Simulation summary

At the r²SCAN+rVV10 level, a gain peak (mostly the antisymmetric deformation of CH3 bonded to Si) in the infrared difference spectrum (after less before, reacting groups only, field normal to the surface, 20 cm-1 line width) of the step O-H* + SiMe3(OEt) → O-SiMe2(OEt)* + CH4 on a-SiO$_{2}$ with 4.1 surface OH sites per nm² (1.5 nm² surface cell) (remark: such values missed their lab check in r2SCAN+rVV10; one small patch, and a learned potential made the glass; the product may have lower forms) shows a harmonic wavenumber of 1444 cm-1.